formula; symmetry; system; functional; result
Ga2GeBi; I-42d; neutral Ar interstitial, 32-atom cell; r²SCAN; DOS near EF (about ±0.4 eV) 0.324 states/eV per atom
hexagonal NaSe (sodium diselenide); P63/mmc; (11-20) face, 4.7 Å film; GW (G0W0@r2SCAN); calculated energy band gap 3.76 eV
orthorhombic TaNb2N3; Imm2; -; SG4; DOS near EF (about ±0.4 eV) 0.133 states/eV per atom
(100) tetragonal CsCo2P2 surface; I4/mmm; 5.5 Å film; r²SCAN; work function φ 3.50 eV